{"formula": "CdSiN2", "sg": "Pna21, no. 33", "xc": "derived from AMSET without the carriers' screening of phonons (r2SCAN's bands fitted to HSE06's, with spin-orbit coupling), and from the phonons' Boltzmann equation (r2SCAN)", "peak n-type ZT at 900 K with the lattice thermal conductivity scaled from 300 K": 0.041}
{"formula": "Y4Zr3O12", "sg": "P-1, no. 2", "xc": "derived from AMSET without the carriers' screening of phonons (r2SCAN's bands fitted to HSE06's, with spin-orbit coupling), and from the phonons' Boltzmann equation (r2SCAN)", "peak n-type ZT at 900 K with the lattice thermal conductivity scaled from 300 K": 0.0498}